Compound; Symmetry; Theory; Effective mass of electrons [m0]
KAs4O6(N3); P6/mmm; r²SCAN; 0.44
K2ZrAs2O6; P-3m1; r²SCAN; 0.89
Sc2O2BrCl; Pmm2; r2SCAN+rVV10; 1.90
alpha-BiBr; -; r2SCAN+rVV10; 0.25